Computed values

[GGA-PBEsol] Na4Zr2Se3S3 in Cm: average nearest-neighbor distance at the 7-coordinate Na site = 3.015 Å